Calculated properties

At the DFT-PBE level, the (001) surface of CrB-type SrSi in Cmcm (8.1 Å film) shows a DOS near E_F (about ±0.2 eV) of 0.655 states/eV per atom.

At the revTPSS level, Pt substituting for Ag (site 2 of 2) in Ag3In in Cmmm (under +0.5% of biaxial strain in the (110) plane, 1 in 24) shows a DOS near E_F (about ±0.4 eV) of 0.294 states/eV per atom.

According to DFT (LDA), the zirconium selenide ZrSe3 in P2_1/m, #11 has a DOS near E_F (about ±0.4 eV) of 0.148 states/eV per atom.

At the PET-OMat-S+D3(BJ) (machine-learned potential) level, selenium-site phosphorus (site 3 of 6) in HfSn3S2Se6 in P3m1, #156 (substituted fraction x = 1/18) shows a ΔE_sub of 2.1 eV.

According to DFT (LDA), T2-V5B2Si (remark: doubtful: it includes the strain energy of another functional's geometry) has an E_f of -0.7 eV/atom.

According to DFT-r2SCAN, a (1 1 1)-oriented L12 HfAl3 surface (7.0-Å-thick slab) has a DOS near E_F (about ±0.2 eV) of 0.426 states/eV per atom.

At the DFT (LDA) level, a neutral Se vacancy (5-fold site) in K2Se3 in Cc (30-atom cell, K-rich) shows a defect formation energy of -0.3 eV.

At the DFT-PBE level, BiSbTe4 in C2/m, #12 shows a DOS near E_F (about ±0.2 eV) of 0.568 states/eV per atom.